Ga3P2Sb (space group P3m1, No. 156), Ga-site Zn (next to 4 P), 8.33% Zn doping
functional: GGA-PBEsol
a-axis lattice constant: 3.961 angstrom
lattice parameter c: 9.945 angstrom
average bond length at the dopant site (4 nearest neighbors): 2.371 angstrom
volume change per atom: -0.999 %

Bi4GeSnTe8 (space group C2/m, No. 12)
functional: rev-vdW-DF2
theoretical bandgap: 0.4 eV